vdW-DF2 predicts that Mo(CO)6 adsorbed on W(110), with half a layer of O in threefold hollows (2×1) (coverage 0.88 per nm², intact) (remark: at best metastable, as a reacted form is lower in r2SCAN+rVV10; a bond of the surface opens) has a shortest bond from adsorbate C to surface W of 2.10 Å.